the reaction HCOOH* → HCO* + OH* on Ru(0001) precovered with 11.8 F per nm², 1.02 nm² cell
functional: RPBE//rev-vdW-DF2
remark: the barrier may be too high, as the path starts above the reactants' lowest state
activation barrier relative to the adsorbed reactant: 2.69 eV
transition-state energy relative to the separately adsorbed products: 0.34 eV
ETS relative to the gas-phase reactant: 2.19 eV
ΔΔE_TS (covered − clean, each vs. gas phase): 1.81 eV

loss of one F atom from adsorbed CF4 to the Ir(100) surface, leaving CF3* and F*
functional: optB88-vdW//rev-vdW-DF2
remark: the same calculation in rev-vdW-DF2 missed its lab check
activation barrier relative to the adsorbed reactant: 1.89 eV
ETS relative to the gas-phase reactant: 1.67 eV

the reaction AlH3(N(CH3)3)* → AlH2(N(CH3)3)* + H* on Al/Ni-terminated NiAl(110) precovered with 2.4 dmap per nm², 1.64 nm² cell, dmap: 1-dimethylamino-2-propoxide
functional: r2SCAN+rVV10//rev-vdW-DF2
remark: the same calculation in rev-vdW-DF2 missed its lab check on clean surfaces' barriers; the layer has a lower arrangement that the search missed
activation barrier relative to the adsorbed reactant: 0.11 eV

decomposition of surface-bound N2H4 to surface-bound NH2NH and H on Mo(110) with 4.5 coadsorbed N(CH3)2 per nm², simulation cell of 1.12 nm² in the surface plane
functional: r2SCAN+rVV10//rev-vdW-DF2
remark: the same calculation in rev-vdW-DF2 missed its lab check on clean surfaces' barriers; the layer rearranges into a higher form than its reference, and a lower one may exist
activation barrier relative to the adsorbed reactant: 0.43 eV
transition-state energy relative to the separately adsorbed products: 1.81 eV
ΔΔE_TS (covered − clean, each vs. gas phase): 0.95 eV

dissociation of adsorbed C6H6 into adsorbed cyclo[CCHCHCHCHCH] and adsorbed H on Rh(100)
functional: RPBE//rev-vdW-DF2
activation barrier relative to the adsorbed reactant: 1.45 eV
ETS relative to the gas-phase reactant: 0.25 eV

CH3CH(CH3)NH2(a) → CH3CH(CH3)NH(a) + H(a) on CoSi2(110)-Co/Si
functional: optB88-vdW//rev-vdW-DF2
remark: the same calculation in rev-vdW-DF2 missed its lab check
activation barrier relative to the adsorbed reactant: 0.92 eV
ETS relative to the gas-phase reactant: -0.42 eV